Simulation summary

NiGeO3 (R-3) by r²SCAN+U -> nickel electric field gradient (Vzz) 0.24 ×10²¹ V/m², electric field gradient asymmetry η at the nickel nucleus 0.00, absolute value of the nuclear quadrupole coupling constant of nickel 0.930 MHz, highest ν_NQR(Ni) 0.465 MHz, germanium electric field gradient (Vzz) 2.25 ×10²¹ V/m², electric field gradient asymmetry η at the germanium nucleus 0.00
CsC2AsH6Se2 (C2/c) by DFT-r2SCAN -> cesium electric field gradient (Vzz) 1.96 ×10²¹ V/m², electric field gradient asymmetry η at the cesium nucleus 0.97, absolute value of the nuclear quadrupole coupling constant of cesium 0.162 MHz, highest ν_NQR(Cs) 0.031 MHz, carbon electric field gradient (Vzz) 1.56 ×10²¹ V/m², electric field gradient asymmetry η at the carbon nucleus 0.15